{"compound": "rhombohedral PaEu3O6", "space_group": "R-3", "method": "DFT-r2SCAN", "site moments (Eu) [μB]": 6.43}
{"compound": "rhombohedral Ni3Co2", "space_group": "R-3m", "method": "DFT-r2SCAN", "site moments (Co) [μB]": 1.98}
{"compound": "Cs2PuS3", "space_group": "P21/m", "method": "r2SCAN+rVV10", "site moments (Pu) [μB]": 4.00}
{"compound": "AgCu3Cr8Se16", "space_group": "R3m", "method": "DFT-r2SCAN", "site moments (Ag) [μB]": -0.08}
{"compound": "monoclinic Zr2URb2Se6", "space_group": "C2/m", "method": "r2SCAN+rVV10", "site moments (U) [μB]": 2.42, "site moments (Zr) [μB]": 0.28}
{"compound": "triclinic Li6MnV3P6O24", "space_group": "P1", "method": "r2SCAN+U", "site moments (Mn) [μB]": 4.24}
{"compound": "tetragonal PtRh2Fe5", "space_group": "I4/mmm", "method": "DFT-r2SCAN", "site moments (Rh) [μB]": 1.07, "site moments (Pt) [μB]": 0.58}
{"compound": "orthorhombic PdAgRbF5", "space_group": "Imma", "method": "DFT-r2SCAN", "site moments (Ag) [μB]": 0.42, "site moments (Pd) [μB]": 0.22}
{"compound": "tetragonal Cu4Pd4Fe", "space_group": "I4/mmm", "method": "DFT-r2SCAN", "site moments (Fe) [μB]": 3.45, "site moments (Pd) [μB]": 0.16, "site moments (Cu) [μB]": 0.05}
{"compound": "tetragonal Fe8LaSi5", "space_group": "I4/mcm", "method": "DFT-r2SCAN", "site moments (La) [μB]": -0.17}
{"compound": "hexagonal SnMnTi", "space_group": "P63/mmc", "method": "DFT-r2SCAN", "site moments (Ti) [μB]": -1.28, "site moments (Mn) [μB]": 3.60}
{"compound": "tetragonal CuNi2V", "space_group": "P4/mmm", "method": "DFT-r2SCAN", "site moments (V) [μB]": 0.03, "site moments (Ni) [μB]": 0.08}
{"compound": "cubic InPtSr6Ba2", "space_group": "Fm-3m", "method": "DFT-r2SCAN", "site moments (Ba) [μB]": -0.11, "site moments (Pt) [μB]": -0.05, "site moments (In) [μB]": 0.33}
{"compound": "double perovskite CrFeBi2O6", "method": "r2SCAN+U", "site moments (Fe) [μB]": 3.93, "site moments (Cr) [μB]": -2.34}
{"compound": "monoclinic UGa2PbCl8", "space_group": "P2/m", "method": "r2SCAN+rVV10", "site moments (U) [μB]": 1.87}
{"compound": "hexagonal La10Ge3Bi3", "space_group": "P-62m", "method": "DFT-r2SCAN", "site moments (Ge) [μB]": -0.09, "site moments (Bi) [μB]": -0.03}